Calculated properties

HSE predicts that TiAl4O8 (No. 12) has a computed band gap of 4.3 eV.

r2SCAN+U predicts that Fe2Ba3O7 (No. 11) has a computed least direct gap of 0.53 eV.

r²SCAN predicts that InNi4Mn (No. 216) has a formation energy of -0.1 eV per atom.

HSE gives Nb3Ra2RbO10 (No. 123) a computed band gap of 2.9 eV.

r²SCAN gives BiAsO4 (No. 11) a formation energy of -1.4 eV per atom. Experiment gives BiAsO4 (phase not stated) a formation enthalpy of -795.21 kJ/mol (298.15 K).

r2SCAN+U predicts that Sr2NiCrO5 (Ima2) has a density of 5.21 g/cm³.

r2SCAN+rVV10 gives Be2LiCsO3 (No. 8) a formation energy of -2.4 eV per atom.

an optimally tuned hybrid (PBE-based) gives Cs2SiP2 (No. 72) a tuned share of exact exchange at short range of 24.1 % and a spread of the Wannier function that it's tuned on of 3.66 Å².

HSE predicts that ThTaN3 (Pm-3m) has a computed least direct gap of 0.88 eV.

GGA-PBE predicts that GaAsSe (P213) has a density of 5.70 g/cm³, an energy above competing phases of 195 meV/atom, a cohesive energy of 2.95 eV/atom and a states at Fermi level of 0.09 per eV per atom.

GGA-PBE predicts that Li8CuO10 (No. 123) has a largest atomic moment of 0.34 μB, a magnetisation of 0.17 T, a size of the spin polarisation at Fermi level of 82 % and a lead of parallel spins over the best other order of 0.0 meV per magnetic atom.

PBE0 gives Sc2BaF8 (No. 5) a net magnetic moment of 0.0 μB per atom.

r2SCAN+rVV10 predicts that PdK2Br5 (No. 124) has a net magnetic moment of 0.0 μB per atom.

GGA-PBE predicts that NdPt2Al (R-3m) has a density of 12.33 g/cm³, an energy above competing phases of -8 meV/atom and a states at Fermi level of 0.35 per eV per atom.

r²SCAN gives Fe2Co2As3S5 (No. 1) a volume of 14 Å³ per atom.

GGA-PBE gives Co2ErB2 (No. 15) a formation energy of -0.5 eV per atom.